Calculations on K2Se5 [C2/m] with HSE12s yield a calculated band gap of 1.58 eV.

With HSE06, we obtain for Li₆Ac₂As₃P [Cm, monoclinic] a calculated band gap of 1.13 eV.

Calculations on NiAs-type NiTe [P6₃/mmc, hexagonal] with LDA yield a calculated band gap of 0.00 eV.

Calculations on the (110) surface of ZrTiMoPd [F-43m] (6.8 Å film) with r2SCAN+SOC yield a calculated band gap of 0.00 eV.

Calculations on the (100) surface of Mn2Co3Al [Cmmm] (7.9 Å film) with HSE06 yield a calculated band gap of 0.00 eV.

Calculations on BaPtAl₂ [R3m, rhombohedral] with optB88-vdW yield a calculated band gap of 0.00 eV.

With HSE06+D3, we obtain for a sheet of Zr3TiSe8 [R-3m] (2 layers) a calculated band gap of 0.72 eV.

Calculations on GaAl₃BAs₅ [Imm2, orthorhombic] with rMS-RPBEl yield a calculated band gap of 1.00 eV.

Calculations on a (110)-oriented SnCoGe surface [F-43m, cubic] (10.4 Å slab) with PBEsol yield a calculated band gap of 0.00 eV.

Calculations on a (11-20) film of Li2TlAsI6 (about 11 Å thick (on the ordered crystal's own axes)) with HSE12 yield a calculated band gap of 2.55 eV.

Calculations on Ti₂Ta₅ [I4/mmm, tetragonal] with HSE06 yield a calculated band gap of 0.00 eV.

Calculations on a (11-20)-oriented CaHgO₂ surface [R-3m, rhombohedral] (3.6 Å slab) with HSE06 yield a calculated band gap of 4.53 eV.